Calculated properties

K2Ga2O7B2 in P321, #150 by HSE => net magnetic moment μ 0.00 μ_B/atom
Os2SiB2 in P6_3/mmc, #194 by r²SCAN => ρ 13.17 g cm⁻³, energy relative to the most stable decomposition products 224 meV atom⁻¹, cohesion energy 6.80 eV per atom, DOS(E_F) 0.56 per eV per atom